Within r2SCAN+SOC, a (100)-oriented surface of BaAuAl₂Ge (space group #107) (13.3 Å thick layer) is found to have a N(E) within ~0.2 eV of EF of 0.416 states/eV per atom.

Within PBEsol, a (311)-oriented surface of L12 Fe₃Ga (6.5 Å thick layer) is found to have a N(E) within ~0.2 eV of EF of 0.887 states/eV per atom, a degree of spin polarisation around EF of -33.13 % and a largest on-site spin moment of 2.704 μB.

CrPd8 (space group I4/mmm) was studied in r2SCAN (remark: not the ground state), where its N(E) within ~0.2 eV of EF equals 1.468 states/eV per atom, its degree of spin polarisation around EF equals 45.70 %, its polycrystalline shear modulus in the Voigt-Reuss-Hill approximation equals 47.65 GPa, its Hill-averaged Young's modulus equals 131.1 GPa, its elastic stiffness c11 equals 258.1 GPa and its elastic stiffness c12 equals 115.8 GPa.

Within r2SCAN+rVV10, the (100) surface of VHfTaC3 (space group I4mm) (6.3 Å film) is found to have a N(E) within ~0.2 eV of EF of 0.537 states/eV per atom.

Within HSE06, the (10-10) surface of Hf2Ni4ZnIn (space group P-3m1) (3.6 Å film) is found to have a N(E) within ~0.2 eV of EF of 0.540 states/eV per atom.

The (010) surface of La6SbBi5 (space group C2/m) (13.9 Å film) was studied in r2SCAN, where its N(E) within ~0.2 eV of EF equals 0.188 states/eV per atom.

Within HSE06, Ti₂NbGe₆ (space group #21) is found to have a N(E) within ~0.2 eV of EF of 0.275 states/eV per atom.

Within HSE03, a (110)-oriented surface of Ru₄FeGa₅ (space group #123) (8.4 Å thick layer) is found to have a N(E) within ~0.2 eV of EF of 0.465 states/eV per atom, a degree of spin polarisation around EF of -23.50 % and a largest on-site spin moment of 3.052 μB.

A (010)-oriented surface of Zr₂AlSi₂ (space group #15) (5.2 Å thick layer) was studied in PBEsol, where its N(E) within ~0.2 eV of EF equals 0.571 states/eV per atom.

A (110)-oriented surface of MgPtAgGa (space group #216) (4.5 Å thick layer) was studied in MS-PBEl (remark: doubtful), where its N(E) within ~0.2 eV of EF equals 0.542 states/eV per atom.

Within PBEsol, a (100) slab of BaMgIn₃ (roughly 7 angstroms thick) is found to have a N(E) within ~0.2 eV of EF of 0.826 states/eV per atom.

ScRuPtSn (space group #119) was studied in HISS, where its N(E) within ~0.2 eV of EF equals 0.199 states/eV per atom and its Fermi-surface average of vF equals 9.965 10⁵ m/s.

A (100)-oriented surface of Ca₂MgPd₂ (space group #71) (10.8 Å thick layer) was studied in r2SCAN, where its N(E) within ~0.2 eV of EF equals 0.462 states/eV per atom.

A free-standing 2D crystal of WMo₂ReS₈ (space group #8) (2L) was studied in optB88-vdW, where its N(E) within ~0.2 eV of EF equals 0.430 states/eV per atom.

Within PBEsol, UGe3 (space group Pm-3m) is found to have a N(E) within ~0.2 eV of EF of 0.965 states/eV per atom and a Fermi-surface average of vF of 3.294 10⁵ m/s.

Within r2SCAN+SOC, the (100) surface of WAlO4 (space group Cmmm) (15.9 Å film) is found to have a N(E) within ~0.2 eV of EF of 0.102 states/eV per atom.